First-principles data

When rhombohedral tantalum diselenide (R-3m) (strained +3.38% in shear between [1-100] and [11-20]) is calculated with LDA, the density of states within about 0.2 eV of the Fermi level is 0.569 states/eV per atom and the mean Fermi velocity is 4.803 10⁵ m/s.
We ran r²SCAN on monoclinic HgNa2Br3Cl (Cm) and found that its mean electron mass is 0.38 m_e.
We ran LDA on Sn2As2Te5 (P-3m1) (-2% biaxial strain in the (0001) plane) (remark: doubtful: differences from other cells or methods may come from unequal k-meshes, smearings or other settings) and found that its lowest optical phonon at the zone centre (negative if imaginary) is 30.82 cm⁻¹.
When InAl2NP2 (P3m1) (at 16 GPa) is calculated with PBEsol (remark: without LO-TO splitting), the top optical phonon is 766 cm-1.
When tetragonal LuSbSe (I4/mmm) is calculated with mBEEF, the volume is 23.9 Å³/atom.
When monoclinic MnCdCl2 (manganese cadmium chloride) (C2/m) is calculated with PBEsol, the volume is 24.5 Å³/atom.
When trigonal Mo-Ru-Ni compound Mo2Ru3Ni (P3m1) (strained +0.75% in shear between [11-20] and [1-100]) is calculated with r²SCAN (remark: without LO-TO splitting), the top optical phonon is 250 cm-1.
When triclinic Sr3Ra3S2O4 (P-1) is calculated with optB86b-vdW (remark: doubtful: it includes the strain energy of another functional's geometry), the energy of formation is -2.47 eV/atom.
We ran r²SCAN on monoclinic Rh2Fe2Ba2As3P (C2) and found that its lowest optical phonon at the zone centre (negative if imaginary) is 75.22 cm⁻¹.
We ran PBEsol on trigonal InGeAlTe3 (P3m1) and found that its bulk modulus is 43 GPa.
When HfZrMo4 (F-43m) is calculated with PBEsol+DMFT, the largest lasting moment of a d shell in the paramagnet is 0.065 μB, the largest instantaneous moment of a d shell is 1.771 μB and the mass enhancement of the quasiparticles is 1.070.
We ran r²SCAN on orthorhombic YScInN3 (yttrium scandium indium nitride) (Imm2) (-0.5% equibiaxial strain in (001)) and found that its energy relative to the unstrained cell is 0.867 meV/atom and its mean in-plane stress, positive in tension is -2.005 GPa.